crystal & case & functional & remark & isotropic ³¹P hyperfine coupling a [MHz] & axial ³¹P hyperfine coupling b (A∥ = a + 2b) [MHz] \\
\hline
InP & phosphorus–phosphorus complex (PIn–PIn), charge +1, spin 1/2, about C1 symmetry, nucleus: P with 3 In at 2.55 to 2.56 Å and 1 P at 2.63 Å, with the most spin & r2SCAN on HSE06 geometries & this charge is never the stable one; the isotropic part lacks core polarization & 919 & 86.1 \\
GaP & silicon–vacancy complex (SiGa–VGa), charge -1, spin 1/2, about C1 symmetry, nucleus: P with 4 Ga at 2.36 to 2.38 Å, 3.84 Å from the atom with the most spin, the higher in isotropic coupling's size of 2 such & DD-PBE0 on HSE06 geometries & the isotropic part lacks core polarization & 34.1 & 15.2 \\